formula, symmetry, system, functional, isotropic ¹³C hyperfine coupling constant [MHz], anisotropic ¹³C HFC A_aniso (A∥ = A_iso + 2A_aniso) [MHz], ∫(ρ↑ − ρ↓) dV over the atom's Voronoi cell [electrons]
C, Fd-3m, "Be on C's site next to a vacancy of C, charge -3, spin 1/2, about Cs symmetry, nucleus: C with 3 C at 1.49 to 1.52 Å, with the most spin, mean of 2 alike", DD-PBE0 on HSE06 geometries, 197, 36.1, 0.334